Calculated properties

Task: estimate the r2SCAN result for InAlP2 (P-4m2) with Si on 3.12% of the Al sites (3.4×10²⁰ cm⁻³) (ordered alloy, periodic array of neutral dopants, at the undoped r2SCAN lattice, site symmetry -42m) (remark: not checked against measurements).
Answer: average Si nearest-neighbor distance 2.305 Å, distance of Si from the ideal lattice position 0.00 Å and average distance from the original host atom to its nearest neighbors before substitution 2.389 Å